Calculated properties

1. Co1 Hf1 Si3 (Cmmm): r2SCAN ΔH_f -0.55 eV/atom
2. Co4 Ni1 Si10 (I4/mmm): r2SCAN ΔH_f -0.42 eV/atom
3. As1 Pt1 Sr1 (P-6m2): r²SCAN-L (remark: doubtful: it includes the strain energy of another functional's geometry) ΔH_f -1.08 eV/atom
4. Ag2 Mg3 Rh1 (P4/mmm): rVV10 (remark: doubtful: it includes the strain energy of another functional's geometry) ΔH_f -0.34 eV/atom
5. Ga2 La1 Ni4 Zr1 (P-6m2): PBEsol ΔH_f -0.53 eV/atom
6. Cu4 Ni4 Zn1 (I4/mmm): PBEsol ΔH_f -0.04 eV/atom
7. Ti4Rh2Pt2Cu3AgAl4 (I-42m): r²SCAN+SOC ΔH_f -0.68 eV/atom
8. Cu7 Pt5 (Cmmm): HSE06 (remark: doubtful: it includes the strain energy of another functional's geometry) ΔH_f -0.13 eV/atom
9. Hf1 Te6 Ti1 Zr1 (Cm): rev-vdW-DF2 ΔH_f -0.80 eV/atom
10. Ge2 Hf1 Ta1 V2 (Cmcm): r2SCAN ΔH_f -0.56 eV/atom
11. Bi1 O6 Sc1 Sr2 (R-3): r2SCAN ΔH_f -2.67 eV/atom
12. S2 Se6 Ta1 W3 (P-6m2): r²SCAN+D3(BJ) ΔH_f -0.76 eV/atom